GGA-PBEsol gives Cu3Y3SeS5 (space group P31m) a calculated band gap of 0.59 eV.